Computed values

Formula & Space group & System & Theory & Remark & Result \\
\hline
gas-phase ligand exchange Ni(acac)2 + Si2H6 → NiH(acac) + CH3C(O)CHC(CH3)OSiH2SiH3 & - & acac: acetylacetonate & ωB97M-V//ωB97X-D3(BJ) & not checked against measurements; a ground state's spin is unsure & reaction enthalpy at 298 K 132.6 kJ/mol; Gibbs energy of reaction at 100 °C and 1 bar 122.1 kJ/mol; Gibbs energy of reaction at 200 °C and 1 bar 118.9 kJ/mol; Gibbs energy of reaction at 300 °C and 1 bar 115.5 kJ/mol; Gibbs energy of reaction at 400 °C and 1 bar 112.0 kJ/mol \\
gaseous SnH3Me & - & name: trihydrido(methyl)tin & binary-encounter-Bethe (BEB) theory on G0W0 levels//ωB97X-D3(BJ) & not checked against measurements & total electron-impact ionization cross section at 100 eV 8.03 Å²; total electron-impact ionization cross section at 200 eV 5.97 Å²; total electron-impact ionization cross section at 500 eV 3.33 Å²; total electron-impact ionization cross section at 1000 eV 1.97 Å² \\
OH-terminated α-cristobalite SiO$_{2}$(101) (4.9 single silanols/nm²) & - & etch step (*NH)2(*O)SiF + HF(g) + NH3(g) → (*NH)(*O)SiF2···*NH2 + NH3(g) (HF adding across the Si-N back bond, with NH3 as the proton's relay; NH in place of two of the site's O neighbours), cell area 1.63 nm² & transition-state theory on r²SCAN+rVV10 & this method missed its lab check on barriers; a higher saddle may lie on the way; the products lie above the transition state; the saddle covers only a later part of the step & log10 of the rate constant of crossing the barrier in s⁻¹ (from the adsorbed state, 25 °C) 2.5; log10 of the rate constant of crossing the barrier in s⁻¹ (from the adsorbed state, 250 °C) 6.9; log10 of the rate constant of crossing the barrier in s⁻¹ (from the adsorbed state, 600 °C) 9.2 \\
rhombohedral TiBaO$_{3}$ & - & palladium-on-barium substitution (PdBa) & r²SCAN with HSE06 band edges & less sure for a partly filled d or f shell; the host's gap is unsure & transition level above valence band (0/-1) 2.70 eV; transition level below conduction band (0/-1) 1.25 eV; transition level above valence band (-1/-2) 3.18 eV; transition level below conduction band (-1/-2) 0.78 eV \\
Ga-Zn-O in the amorphous phase (Ga:Zn at. ratio 1:2) & - & O atom (bonded to 1 Ga and 3 Zn; 3.85 Å from the defect) at an O vacancy (charge +2; the missing O was bonded to 1 Ga and 3 Zn; nearest metals Zn at 2.1 Å, Ga at 2.3 Å, Zn at 2.5 Å, Zn at 2.7 Å and Zn at 2.9 Å) & HSE06 on r²SCAN geometries & such values missed their lab check; a learned potential made the glass; includes a lasting rearrangement of the glass; the sign means little, as η is near 1 & quadrupole coupling C_Q of ¹⁷O 3.16 MHz \\
Si(100)-(2×1), with one Cl on each dimer atom & - & F atom (in F2S, which has no bond to the surface; bonded to S; one of 2 alike) of reacted SF4 (split into F2S (with no bond to the surface) and 2 × F (on Si)), coverage 0.85 per nm² & r²SCAN ΔSCF on r²SCAN+rVV10 geometries & its lab check passed, but had no case like this; other products may be lower; less sure, as electrons probably drifted into a level that the hole pulls down & core-level F 1s binding energy (from the vacuum level of the adsorbate-free surface, calibrated to one measured line) 692.00 eV \\
rutile TiO$_{2}$ & P4$_{2}$/mnm & magnesium-magnesium pair (MgTi–MgTi), charge -1, spin 1/2, about C1 symmetry, nucleus: Ti with 6 O at 1.80 to 2.16 Å, 2.16 Å from the atom with the most spin & PBEsol on HSE06 geometries & this charge is never the stable one & isotropic ⁴⁷Ti hyperfine coupling a 1.17 MHz; axial ⁴⁷Ti hyperfine coupling b (A∥ = a + 2b) -0.01 MHz; quadrupole coupling eQVzz/h of ⁴⁷Ti -40.9 MHz; net spin on the atom (in its Voronoi cell) -0.007 electrons \\
gas-phase dissociative ionization e⁻ + CoCp(C2Me2) → CoCp⁺ + MeC≡CMe + 2 e⁻ & - & C2Me2: 2-butyne & PBE0-D3(BJ)//ωB97X-D3(BJ) & not checked against measurements; a ground state's spin is unsure & thermochemical threshold energy at 0 K 8.74 eV \\